At the DFT-PBEsol level, Ga₂Mo [P6₂22, #180] (+1.5% equibiaxial strain in (0001)) shows an average volume per atom of 17.9 Å³/atom.